First-principles data

r²SCAN predicts that Heusler Pd2LiGe has a colour parameter L* of 76, an a* of 8, a CIELAB b* (+ yellow, − blue) of 20 and a CIELAB chroma C* of 22.
r²SCAN+U gives rhombohedral Ni3O8 (R-3, rhombohedral) an average atomic basin volume of nickel from Bader analysis of 8.2 Å3 and an average atomic basin volume of oxygen from Bader analysis of 9.9 Å3.
r²SCAN predicts that tetragonal Sn4PtNi3Ca2 (P-4m2, tetragonal) has a product of resistivity and electron mean free path along the least favourable axis of 29.1 ×10⁻¹⁶ Ω m².
r²SCAN+rVV10 gives triclinic MnK2P2S7 (P-1, triclinic) a hole mass 24° off the (010) normal of 12 m₀, a hole effective mass at 13° from [110] of 28 m₀ and a hole effective mass at 22° from the c* axis of 29 m₀.
r²SCAN+rVV10 gives Rb4CrS4 (P42/nmc) a Cr local moment of 1.82 Bohr magnetons.
r²SCAN predicts that monoclinic Sn4In2Sr3 (C2/m, monoclinic) has an absorptive part of the interband relative permittivity at 0.5 eV of 14, an absorptive part of the interband relative permittivity at 0.75 eV of 17, an absorptive part of the interband relative permittivity at 1 eV of 19, an absorptive part of the interband relative permittivity at 1.25 eV of 20, an absorptive part of the interband relative permittivity at 1.5 eV of 22 and an absorptive part of the interband relative permittivity at 2 eV of 22.
r²SCAN+rVV10 predicts that Mg10PtBi4 (I4/m) has a bismuth electric field gradient (Vzz) of -2.05 ×10²¹ V/m², a Bi-site field-gradient asymmetry parameter of 0.54, a Bi quadrupolar coupling constant CQ (absolute value) of 20.9 MHz and a highest nuclear quadrupole resonance frequency of bismuth of 3.40 MHz.
r²SCAN gives Ruddlesden–Popper Nb2SrLi2O7 (Cmcm, orthorhombic) an electron effective mass of 0.51 m₀.
r²SCAN+rVV10 shifted to the HSE06 gap gives Cs2PbGeCl6 (Fm-3m) a long-wavelength limit of the optical refractive index n∞ of 2.10, a high-frequency relative permittivity of 4.41, an index of refraction at 589 nm of 2.39, a direct optical absorption onset E_onset at 1 μm⁻¹ of 1.97 eV, a calculated absorption onset energy minus bandgap of 0.02 eV and a direct optical absorption onset E_onset at 10 μm⁻¹ of 2.89 eV.
r²SCAN gives orthorhombic Pt2SrGe (Pnma, orthorhombic) a colour parameter L* of 75, an a* of -3, a CIELAB b* (+ yellow, − blue) of -1 and a CIELAB chroma C* of 3.
r²SCAN predicts that orthorhombic CdAgCsO2 (Cmme, orthorhombic) has a formation energy of -0.95 eV/atom.
r²SCAN+rVV10 gives orthorhombic SrNaRb2Cl5 (Cmc2_1, orthorhombic) a Bader partial charge averaged over Rb sites of 0.86 e, a Bader partial charge averaged over Na sites of 0.87 e, a Bader partial charge averaged over Sr sites of 1.62 e and a Bader partial charge averaged over Cl sites of -0.84 e.
r²SCAN+rVV10 shifted to the HSE06 gap gives C12H12Br2CuN2 (C2/c) a long-wavelength limit of the optical refractive index n∞ of 1.85, a high-frequency relative permittivity of 3.41, an index of refraction at 589 nm of 1.90, a Δn(λ → ∞) of 0.376, an optical birefringence at 589 nm of 0.420 and a reciprocal dispersive power of 21.
r²SCAN gives tetragonal Be4KP3 (P4/mmm, tetragonal) a density of states effective mass for electrons of 0.45 m₀, an effective density of states in the conduction band at 300 K of 7.5e+18 cm⁻³, a CB1–CB2 separation of 1.31 eV, a hole effective mass of 0.42 m₀, a m*_DOS,h of 2.3 m₀ and an effective density of states in the valence band at 300 K of 8.7e+19 cm⁻³.
r²SCAN predicts that triclinic SrCuO4 (P-1, triclinic) has a per-atom electron population of the occupied Cu(3d) states of 9.0, a normalized first moment of the occupied Cu 3d projected density of states about the VBM of -2.97 eV, a per-atom electron population of the occupied O(2p) states of 4.6 and a normalized first moment of the occupied O 2p projected density of states about the VBM of -3.06 eV.
r²SCAN gives MnAl (R-3m) a net magnetization of 0.00 μB/atom.